Computed values

crystal & system & functional & remark & thermochemical reaction threshold ΔE(0 K) [eV] \\
\hline
the gas-phase dissociative ionization e⁻ + MoH6 → MoH5 + H⁺ + 2 e⁻ & - & B2GP-PLYP-D3(BJ)//ωB97X-D3(BJ) & not checked against measurements & 16.12 \\
reaction InH$_2$(OH)(g) + e⁻ → InH$_2$(g) + OH⁺(g) + 2e⁻ & - & B2GP-PLYP-D3(BJ)//ωB97X-D3(BJ) & not checked against measurements & 16.86 \\
gas-phase dissociative electron attachment e⁻ + GaH2(OMe) → GaH(OMe)⁻ + H & - & ωB97M-V//ωB97X-D3(BJ) & not checked against measurements & 1.81 \\
process e⁻ + CF$_3$CHFCHF$_2$ → CF$_3$CHF + CHF$_2$⁻ (dissociative attachment, gas phase) & parent molecule: 1,1,1,2,3,3-hexafluoropropane & B2GP-PLYP-D3(BJ)//ωB97X-D3(BJ) & not checked against measurements & 3.18 \\
the gas-phase ion-pair formation e⁻ + TiF4(thf) → TiF3(thf)⁺ + F⁻ + e⁻ & thf: tetrahydrofuran & B2GP-PLYP-D3(BJ)//ωB97X-D3(BJ) & not checked against measurements & 8.64 \\
gas-phase DEA channel AlH$_2$(CH=CH2) + e⁻ → AlH$_2$⁻ + C$_2$H$_3$ & - & CCSD(T)//ωB97X-D3(BJ) & not checked against measurements & 2.78 \\
dissociative electron attachment to gas-phase WO$_2$H yielding W(O)H⁻ + O & - & B2GP-PLYP-D3(BJ)//ωB97X-D3(BJ) & not checked against measurements; spin-contaminated & 6.19 \\
the gas-phase dissociative electron attachment e⁻ + HfOCl2 → HfCl2 + O⁻ & - & r²SCAN-D4//ωB97X-D3(BJ) & not checked against measurements & 5.96 \\
the gas-phase dissociative electron attachment e⁻ + ZrCpCl2 → ZrCl2 + Cp⁻ & - & PBE0-D3(BJ)//ωB97X-D3(BJ) & not checked against measurements & 2.97 \\
WOCl$_4$⁻ + C$_2$H$_4$⁺ ion-pair channel of gas-phase WOCl$_4$(C$_2$H$_4$) under electron impact & - & r²SCAN-D4//ωB97X-D3(BJ) & not checked against measurements & 7.04 \\
gas-phase dissociative ionization e⁻ + ZnHPh → ZnPh⁺ + H + 2 e⁻ & - & r²SCAN-D4//ωB97X-D3(BJ) & not checked against measurements & 10.46 \\
dipolar dissociation (DD) channel e⁻ + TeCl(NH$_2$) → Cl⁻ + [Te(NH$_2$)]⁺ + e⁻ (gas phase) & - & CCSD(T)//ωB97X-D3(BJ) & not checked against measurements; a ground state's spin is unsure & 7.36 \\